DFT results

Formula; Symmetry; Case; experimental value; Theory; Remark; Result
Ba8Nb4O24Ti3; P3m1; -; -; r2SCAN meta-GGA; -; calculated smallest direct gap 2.50 eV
B2RuSc; Pnma; (100) surface plane; -; r2SCAN meta-GGA; -; E_vac − E_F 3.1 eV
MoS8W3; P-6m2; -; -; r2SCAN+rVV10; -; "density ρ 6.91 g/cm^3; decomposition energy ΔE_d (compound minus competing phases) 0 meV/atom; atomisation energy per atom 5.59 eV atom⁻¹"
GeSbTe3; R3m; -; -; the bands' velocities (r2SCAN, with PBEsol's spin-orbit correction); -; r2SCAN plasma energy including any spin-orbit correction 3.49 eV
Cd5S4Se; I-4; temperature: 300; -; r2SCAN+rVV10; -; lattice thermal conductivity along [001] at 300 K obtained by solving the BTE with r2SCAN force constants 6.85 W/m·K
MnS14Sn2Tm6; P3; temperature: 300; -; HSE06 hybrid DFT; -; "relative contribution of four-phonon processes to the scattering of heat-carrying modes at 300 K, from the Boltzmann transport equation with HSE06 14.0 %; MFP below which phonons contribute 50% of κ_lat at 300 K (HSE06, BTE) 16.6 nm"
CrIn3Mg2S8; R-3m; -; -; r2SCAN, with HSE06's ε∞; -; static dielectric constant 11
Li2BaMg2Ge2; R-3m; -; -; rev-vdW-DF2; -; net magnetization 0.0 Bohr magnetons per atom
Li3Se8Sn4; R-3m; (10-11) surface plane; -; r2SCAN+rVV10; -; specific surface energy 0.4 J/m^2
SnBr2; Pnma; -; -; optB86b-vdW; -; cell volume per atom 31 Å^3/atom
S2Si; Fd-3m; -; -; HSE06 hybrid DFT; -; calculated band gap 1.9 eV
LaCd2; P6/mmm; -; -; DFT (PBEsol); -; "density ρ 7.95 g/cm^3; decomposition energy ΔE_d (compound minus competing phases) -44 meV/atom; total density of states (TDOS) at E_F 0.72 per eV per atom"
Cu5Ga3Sc2; Cmc21; (150) surface plane; -; r2SCAN meta-GGA; -; E_vac − E_F 4.1 eV
SrMg2Ga2N4; P4/m; (100) surface; -; r2SCAN meta-GGA; -; specific surface energy 1.4 J/m^2
Co2NZr6; C2/m; -; -; r2SCAN meta-GGA; -; cell volume per atom 18 Å^3/atom
Al2O7Sm2Sr; I4/mmm; -; -; r2SCAN0; 4f levels left out; calculated band gap 6.2 eV
Gd2O6W; P212121; -; -; r2SCAN+U; the magnetic order is undecided; "largest atom-resolved magnetic moment 6.87 μB; μ_0M 0.00 T; FM stabilisation energy against the most favourable competing order -1 meV per magnetic atom"
MgO2Zn; R-3m; -; -; r2SCAN meta-GGA; -; "κ_ph,a (300 K, r2SCAN BTE) 12.19 W/m·K; lattice thermal conductivity along the b axis at 300 K (BTE, r2SCAN) 12.19 W/m·K; lattice thermal conductivity along [001] at 300 K obtained by solving the BTE with r2SCAN force constants 9.80 W/m·K; phonon MFP at 50% of cumulative κ_L at 300 K from the Boltzmann transport equation with r2SCAN 16.6 nm; direction-averaged phonon thermal conductivity of the isotopically pure crystal at 300 K from the Boltzmann transport equation with r2SCAN 11.69 W/m·K; four-phonon contribution to the total scattering rate of heat-carrying phonons at 300 K (BTE, r2SCAN) 10.0 %"
S6Sc3Y; R-3; -; -; r2SCAN+rVV10; -; incompressibility 78 GPa
Co4GeMn3; I4/mmm; (110) surface plane; -; r2SCAN meta-GGA; -; specific surface energy 2.2 J/m^2
Ta2Te; P4/nmm; -; -; rev-vdW-DF2; -; cell volume per atom 22 Å^3/atom
CoNiV6; Pm-3; (321) surface plane, NM calculation; -; r2SCAN meta-GGA; -; E_vac − E_F 4.0 eV
CaZn3O4; Cm; (010) surface; -; r2SCAN meta-GGA; -; specific surface energy 0.8 J/m^2
NbO8ScSe2; P21/c; -; -; HSE06 hybrid DFT; -; calculated band gap 5.0 eV
B2Ru2Si; I4/mmm; -; -; r2SCAN meta-GGA; -; lowest principal value of ρ_e-ph at 300 K from r2SCAN with any correction for spin-orbit interaction 37.27 μΩ-cm
InSe2; C2/m; -; -; r2SCAN+rVV10; -; static dielectric constant 14
monoclinic MoO4Rb2; -; -; -; r2SCAN+rVV10; -; "shear modulus G 10 GPa; modulus of elasticity 28 GPa"
Al2GeS; I-42d; -; -; r2SCAN meta-GGA; -; lattice contribution to the thermal conductivity at 300 K, maximized over direction (Boltzmann equation, r2SCAN functional) 17.42 W/m·K
Ge6N11Y3; P4bm; -; -; r2SCAN meta-GGA; -; cell volume per atom 13 Å^3/atom
Al2BiSe4; P4/nnc; -; -; HSE06+D3; -; cell volume per atom 25 Å^3/atom
cubic La2O3; Ia-3; -; "density = 5.898 g/cm³ (cubic); La2O3 (P-3m1): cohesive energy = 7.0141 eV per atom (0 K)"; r2SCAN+rVV10; -; "density ρ 5.93 g/cm^3; decomposition energy ΔE_d (compound minus competing phases) 23 meV/atom; atomisation energy per atom 7.12 eV atom⁻¹"
Cu4LaY5; P4/mmm; (110) surface plane; -; r2SCAN meta-GGA; -; specific surface energy 1.1 J/m^2